Simulation summary

Crystal; Symmetry; Method; Remark; Energy of mixing from Ta3Ag and Hf3Ag in the Pm-3n structure [meV/atom]
tetragonal HfTa5Ag2; P-4m2; BEEF-vdW; doubtful: it includes the strain energy of another functional's geometry; -5.962